Computed values

[GGA-PBEsol] ordered TiIn0.8Al0.2 in P4/mmm: incompressibility = 112 GPa